First-principles data

Formula; Case; Method; Remark; Result
hydroxylated monoclinic HfO2(-111), with 2.3 terminal OH and 2.3 bridging OH per nm²; ordered monolayer of the silanetriol C12H28O3Si (O-H* + R-Si(OH)3 → O-Si(OH)2R* + H2O, R = dodecyl); BEEF-vdW on rev-vdW-DF2 geometries; "this kind of calculation missed its lab check; the silanes aren't cross-linked; at one density or more, protons moved, so the layer isn't quite the equation's product; at one density or more, includes a rearrangement of the surface"; surface density that minimises the energy per molecule, of the two values 2.29 and 4.58 2.29 molecules/nm²
WO3(001) (monoclinic, clean surface); ordered monolayer of the carboxylic acid C7HF5O2 (R-COOH → RCOO* + H*, R = pentafluorophenyl, H* on a surface anion); optB88-vdW on rev-vdW-DF2 geometries; "this kind of calculation missed its lab check; at one density or more, protons moved, so the layer isn't quite the equation's product"; surface density that minimises the energy per molecule, of the two values 1.84 and 3.69 3.69 molecules/nm²